Computed values

rev-vdW-DF2 predicts that the reaction Pt(CH3)2(cod)(g) + 10 O2(g) → Pt(s) + 10 CO2(g) + 9 H2(g) (cod: 1,5-cyclooctadiene) (remark: this method missed its lab check, putting depositions too far uphill) has a reaction energy without zero-point or thermal corrections of -38.59 eV, a Gibbs free energy of reaction at 200 °C and 1 bar partial pressure of each gas of -44.41 eV, a Gibbs free energy of reaction at 300 °C and 1 bar partial pressure of each gas of -45.34 eV and a Gibbs free energy of reaction at 400 °C and 1 bar partial pressure of each gas of -46.30 eV. rev-vdW-DF2 gives the reaction WF6(g) + 2 (CH3)2NNH2(g) → W(s) + 2 CH3NCH2(g) + N2(g) + 6 HF(g) (remark: this method missed its lab check, putting depositions too far uphill) a reaction energy without zero-point or thermal corrections of 3.87 eV, a Gibbs free energy of reaction at 200 °C and 1 bar partial pressure of each gas of -0.81 eV, a Gibbs free energy of reaction at 300 °C and 1 bar partial pressure of each gas of -1.68 eV and a Gibbs free energy of reaction at 400 °C and 1 bar partial pressure of each gas of -2.57 eV. rev-vdW-DF2 predicts that the reaction MoO2(acac)2(g) + 2 Si2H6(g) → Mo(s) + 2 CH3C(O)CHCCH2(g) + 4 SiO(g) + 7 H2(g) (acac: acetylacetonate) (remark: this method missed its lab check, putting depositions too far uphill) has a reaction energy without zero-point or thermal corrections of 9.28 eV, a Gibbs free energy of reaction at 200 °C and 1 bar partial pressure of each gas of 1.84 eV, a Gibbs free energy of reaction at 300 °C and 1 bar partial pressure of each gas of 0.47 eV and a Gibbs free energy of reaction at 400 °C and 1 bar partial pressure of each gas of -0.91 eV. rev-vdW-DF2 predicts that the reaction 7/2 [Al(N(CH3)2)3]2(g) + [NiCl2]2(g) → Ni2Al3(s) + 4 Al(N(CH3)2)2Cl(g) + 13 CH3NCH2(g) + 13/2 H2(g) (remark: this method missed its lab check, putting depositions too far uphill) has a reaction energy without zero-point or thermal corrections of 16.04 eV, a Gibbs free energy of reaction at 200 °C and 1 bar partial pressure of each gas of -0.81 eV, a Gibbs free energy of reaction at 300 °C and 1 bar partial pressure of each gas of -3.80 eV and a Gibbs free energy of reaction at 400 °C and 1 bar partial pressure of each gas of -6.80 eV.